Calculated properties

Formula, Method, Remark, V/N [Å3/atom]
normal spinel copper(II) gallate, DFT-r2SCAN, doubtful: the cell's symmetry or starting geometry may have kept it from a lower structure, 10